Crystal  Space group  Theory  Remark  Formation energy referenced to the R3m phases of In3Al2N4As and In3Al2P4As [meV atom⁻¹]
In3Al2PN3As  Pm  DFT (PBEsol)  doubtful: the cell and its end members may not have kept one structure  87.73